A substitutional scandium dopant in diamond cubic Si (Fd-3m, No. 227) (most favourable atomic arrangement for each defect charge) was studied in DD-r2SCAN, where its minimum principal component of the elastic dipole tensor, charge state +1, Fermi level at the valence band maximum (positive for expansion) equals -10.2 eV, its second-largest principal value of the elastic dipole tensor Pij at q = +1 with the Fermi level at the valence band edge (positive sign for expansion) equals 9.9 eV and its maximum eigenvalue of the elastic dipole tensor Pij for q = +1 and EF = E_VBM (positive = expansive) equals 9.9 eV.
an isolated pair of neutral C and La atoms (lowest electronic state found, relative to the separate atoms) was studied in scalar-relativistic LDA (remark: not checked against measurements), where its pair potential V(r) at r = 1.6 Å equals -4.641 eV.
anatase TiO2(101) with 7.8 HF per nm² adsorbed on the clean surface (1.16 nm² surface cell) was studied in r2SCAN+rVV10 (remark: a rebuilt layer, which a real surface needn't reach), where its mean atoms-in-molecules (AIM) charge by Bader partitioning for added H with O coordination number 1 equals 0.66 e and its average H–O distance for added H with 1 bonded O neighbours equals 1.001 Å.
A Zn atom (bonded to 4 O; 3.43 Å from the defect) at an O vacancy (charge +2; the missing O was bonded to 3 In and 1 Zn; nearest metals In at 2.2 Å, In at 2.6 Å, Zn at 2.7 Å, In at 2.7 Å and In at 3.3 Å) in amorphous InGaZnO_x (In/Ga/Zn molar ratio 2/1/1) was studied in LAK on r2SCAN geometries (remark: such values missed their lab check; a learned potential made the glass; includes a lasting rearrangement of the glass), where its ⁶⁷Zn quadrupole coupling C_Q (eQV_zz/h) equals 10.7 MHz.
Within LAK on r2SCAN geometries, an O atom (bonded to 2 Ga and 1 Zn at 1.84 to 1.93 Å) in InGaZnO4 (amorphous, low density, 5.24 g/cm³) (quenched structure 1, no defects) (remark: such values missed their lab check; a learned potential made the glass) is found to have a ¹⁷O C_Q of 4.15 MHz.
Within r2SCAN+rVV10, 3-atom Ru cluster on the Ir(111) surface (most stable of the structures adsorbed flat) (remark: its magnetic state differs between methods) is found to have a minimum intra-cluster Ru-Ru bond length of 2.51 Å, a shortest distance to a surface Ir atom of 2.53 Å, a Bader net charge on the supported cluster (positive = electron-deficient) of 0.64 e, a Hirshfeld net spin population N↑ − N↓ of the cluster of 5.1 μB and an adhesion energy of the cluster to the support, without cluster relaxation energy (positive = attractive) of 9.91 eV.
wz-Ga0.75Sc0.25N with a cation-site Gd concentration of 12.5% (no applied stress, one SQS realization with cell contents Ga30Sc12Gd6N48) was studied in GGA-PBEsol (remark: not checked against measurements), where its thickness-mode electromechanical coupling coefficient kt² equals 14.4 %.
The reaction O-H* + Hf(NO3)4 → O-Hf(NO3)3* + HNO3 on β-Si3N4(0001) with 6.0 OH/nm² and 6.0 NH/nm² (supercell area 1.50 nm², p_gas = 10 Pa) was studied in transition-state theory on optB88-vdW//r2SCAN+rVV10 (remark: r2SCAN+rVV10 missed its lab check on sticking probabilities; the slab has a lower form), where its log10(k_rev/s⁻¹) at 250 °C equals 12.8 and its log10 of the reactive sticking coefficient at 250 °C equals -0.3.
Within GGA-PBEsol, W (Im-3m, No. 229) ([100] compression with full transverse and shear relaxation) is found to have a compressive true stress σ_true at 11% compressive strain of 48.0 GPa, a compressive true stress σ_true at 12% compressive strain of 47.0 GPa, a compressive true stress σ_true at 12.2% compressive strain of 45.9 GPa, a compressive true stress σ_true at 12.5% compressive strain of 45.0 GPa, a compressive true stress σ_true at 13% compressive strain of 41.9 GPa and a compressive true stress σ_true at 14% compressive strain of 36.8 GPa.
A substitutional antimony impurity at the beryllium site in wurtzite BeO (+1 charge state, 1 × 10²⁰ defects per cm³, excluding phonon scattering by free carriers) was studied in PBEsol (partly with r2SCAN force constants) + T-matrix and Boltzmann transport (remark: the same calculation in r2SCAN missed its lab check on dopants that give free carriers; the defect's scattering is probably a little low), where its average inverse phonon lifetime due to defects at 3 THz equals 330 ns⁻¹, its average inverse phonon lifetime due to defects at 4 THz equals 71 ns⁻¹, its average inverse phonon lifetime due to defects at 6 THz equals 71 ns⁻¹, its average inverse phonon lifetime due to defects at 8 THz equals 120 ns⁻¹, its average inverse phonon lifetime due to defects at 12 THz equals 160 ns⁻¹ and its average inverse phonon lifetime due to defects at 16 THz equals 190 ns⁻¹.
An O atom (neighbours Ga at 1.90 Å (which has 4 O), Ga at 1.90 Å (3 O), Ga at 2.01 Å (5 O); 2.61 Å from the defect) at an O vacancy (charge +1; the missing O was bonded to 1 Ga and 2 Zn; nearest metals Ga at 1.9 Å, Zn at 2.3 Å, Zn at 2.5 Å, Ga at 3.3 Å and Ga at 3.5 Å) in amorphous ternary oxide containing gallium and zinc in a mole ratio of 5 to 1 was studied in LAK on r2SCAN geometries (remark: a learned potential made the glass; this form is never the stable one in HSE06), where its l = 0 component of the spin population in the atom's PAW augmentation sphere equals 0.008 electrons and its p-electron spin moment of the atom within its PAW sphere equals 0.064 electrons.
gaseous GeEtCl (name: chloro(ethyl)germanium) was studied in B2GP-PLYP-D3(BJ)//ωB97X-D3(BJ) (remark: not checked against measurements), where its IP_vert equals 8.80 eV, its adiabatic IP equals 8.42 eV, its E(neutral) − E(anion) with both at the neutral equilibrium geometry equals 0.82 eV, its adiabatic electron affinity (EA_a) equals 1.04 eV and its anion vertical detachment energy equals 1.18 eV.
Interstitial H next to interstitial N in 4H-SiC (P63mc) (4H polytype, charge 0, on the C site with 4 Si at 1.88 to 1.90 Å, atom: N with 1 C at 1.41 Å and 2 Si at 1.69 to 1.70 Å, part of the defect) was studied in HSE06 ΔSCF on r2SCAN geometries (remark: such values missed their lab check), where its N 1s core-level shift with respect to N_C in the +1 charge state equals -2.25 eV.
Within r2SCAN+rVV10, interstitial N at the coincidence interface of Si-terminated CoSi2(111) with two sheets of graphene (one solute atom per 1.10 nm², matched at 3:7 surface cells, rotated by 10.9°, graphene strained by 0.1% and 0.1%) (remark: the same calculation in r2SCAN missed its lab check; an idealized interface, with no sites tried inside the graphene) is found to have a per-solute change in Griffith work of fracture with the solute retained on the graphene surface (Rice-Wang theory, negative if embrittling) of 4.04 eV and a change in the work of separation per area (solute on the graphene fracture surface) of 0.59 J/m².
Within ωB97M-V//r2SCAN+rVV10, the reaction Zn(PMe3)* + 2 F* → Zn vacancy + ZnF2(PMe3)(g) at a top Zn atom (originally bonded to 4 F and 1 O) on fluorinated ZnO(10-10) in the wurtzite structure, 11.9×10¹⁴ F/cm² (1.34 nm² surface cell) (remark: not checked against measurements; a state may be metastable; the surface is metastable, as it has a lower form) is found to have an etch product desorption energy of 2.98 eV.
the As–Sb pair (neutral atoms, isolated) (most stable electronic state found, E = 0 for the dissociated atoms) was studied in scalar-relativistic ωB97M-V (remark: not checked against measurements), where its pair potential V(r) at r = 0.7 Å equals 821.2 eV, its pair potential V(r) at r = 0.8 Å equals 501.9 eV, its pair potential V(r) at r = 0.9 Å equals 306.3 eV, its pair potential V(r) at r = 1 Å equals 189.8 eV, its pair potential V(r) at r = 1.1 Å equals 120.4 eV and its pair potential V(r) at r = 1.2 Å equals 77.73 eV.